Calculated properties

Formula & Space group & System & Functional & Remark & Result \\
\hline
Al$_{3}$Ti & I4/mmm, tetragonal & Bi in solid solution, element-rich limits at μ$_{i}$ = μ$_{i}$(pure element) or where a vacancy formation energy reaches zero, other compounds neglected & DFT-r2SCAN & this method missed its lab check; this route is in doubt & Q (V_Al mechanism, equilibrium, Ti-rich, from the most stable site) 2.58 eV; equilibrium activation energy Q for diffusion via Al vacancies in the Al-rich limit, measured from its lowest-energy site 3.16 eV \\
AlRh & Pm$\bar{3}$m, cubic & Ti in solid solution, element-rich limits at μ$_{i}$ = μ$_{i}$(pure element) or where a vacancy formation energy reaches zero, other compounds neglected & PBEsol on r2SCAN geometries & the same calculation in r2SCAN missed its lab check & Q (V_Al mechanism, equilibrium, Rh-rich, from the most stable site) 2.73 eV; equilibrium activation energy Q for diffusion via Al vacancies in the Al-rich limit, measured from its lowest-energy site 4.67 eV \\
Al$_{3}$Nb & I4/mmm, tetragonal & Pt in solid solution, element-rich limits at μ$_{i}$ = μ$_{i}$(pure element) or where a vacancy formation energy reaches zero, other compounds neglected & optB86b-vdW on r2SCAN geometries & the same calculation in r2SCAN missed its lab check & Q (V_Al mechanism, equilibrium, Nb-rich, from the most stable site) 3.89 eV; equilibrium activation energy Q for diffusion via Al vacancies in the Al-rich limit, measured from its lowest-energy site 5.13 eV \\
AuAl2 & Fm-3m & dissolved W, rich limits set by the pure elements or spontaneous vacancies, ignoring other compounds & RPBE on r2SCAN geometries & the same calculation in r2SCAN missed its lab check & Q (V_Al mechanism, equilibrium, Au-rich, from the most stable site) 2.04 eV; equilibrium activation energy Q for diffusion via Al vacancies in the Al-rich limit, measured from its lowest-energy site 3.94 eV \\